DFT results

Compound, System, Method, Remark, Quadrupole coupling C_Q of ¹⁷O [MHz], Field-gradient asymmetry η
amorphous InGaZnO4 of low density (5.24 g/cm³), "O atom (neighbours Ga at 1.87 Å (which has 4 O), In at 2.04 Å (5 O), In at 2.11 Å (4 O); 2.51 Å from the defect) at an O vacancy holding one H (charge -1; as H on metal; the missing O was bonded to 1 Ga and 2 Zn; nearest metals Zn at 1.3 Å, Zn at 1.6 Å, Ga at 1.7 Å, In at 3.1 Å and Zn at 3.5 Å)", r2SCAN meta-GGA, "such values missed their lab check; a learned potential made the glass; metals trap two of the electrons, and in HSE06 such forms are almost never as stable as charge +1", 4.48, 0.80